First-principles data

formula & space group & system & functional & electron affinity (EA) [eV] \\
\hline
P & - & sheet & r²SCAN+D4 & 4.14 \\
BiF2Cl & Cmcm & (001) surface, 14.3 Å film & optB86b-vdW & 4.85 \\